First-principles data

r2SCAN+rVV10 predicts that a single Cu adatom on the Ru(0001) surface whose outermost layer is one-quarter Ti (remark: the added element's arrangement is assumed) has a d$_{min}$(adatom–Ru) at the saddle point of the lowest-energy hopping path of 2.37 Å, a height above the topmost atom of the clean surface at the saddle point of the lowest-barrier hop of 1.90 Å, a q$_{Bader}$ at the saddle point of the easiest hop of -0.11 e and a magnitude of the adatom's Hirshfeld spin moment at the transition state of the lowest-barrier hop of 0.00 μB.